DFT results

Task: estimate the DFT-HSE06 result for a neutral Hf interstitial in Hf6N5 [C2/m] (33-atom cell).
Answer: density of states within about 0.4 eV of the Fermi level 0.297 states/eV per atom

Task: estimate the BEEF-vdW result for MnIr<sub>2</sub>Co [P4/mmm, no. 123] (remark: doubtful).
Answer: density of states within about 0.4 eV of the Fermi level 1.239 states/eV per atom, spin polarisation near the Fermi level 46.25 % and largest spin moment on one atom 2.834 μB